Computed values

1. PbCu2SiS4 (Ama2): r2SCAN crystal density 5.05 g/cm³, ΔE vs. competing phases 20 meV/atom, E_coh per atom 3.96 eV per atom [measured: PbCu2SiS4 (α, trigonal): density = 5.0664 g/cm³ (calculated from X-ray cell)]